Calculated properties

## water-solvated [Ga(C$_4$H$_3$O$_6$)(H$_2$O)$_3$] complex, octahedral, singlet, ligand bound by 1 alcohol O and 2 carboxyl O, protonated at alcohol O; ligand, in any protonation state: L-tartrate
ωB97M-V/SMD//B3LYP-D4 with no outer waters results
Wiberg bond order from Ga to the ligand's alcohol O: 0.55
Wiberg bond order from Ga to the ligand's carboxyl O: 0.43
lowest Wiberg bond order from Ga to water: 0.35
highest Wiberg bond order from Ga to water: 0.37

## aqueous [Ga(C6H6O7)(H2O)4]⁺, octahedral, singlet, ligand bound by 1 alcohol O and 1 carboxyl O, protonated at carboxyl O ×2; ligand, in any protonation state: citrate
ωB97M-V/SMD//B3LYP-D4 with no outer waters results
Wiberg bond order from Ga to the ligand's alcohol O: 0.53
Wiberg bond order from Ga to the ligand's carboxyl O: 0.47
lowest Wiberg bond order from Ga to water: 0.36
highest Wiberg bond order from Ga to water: 0.38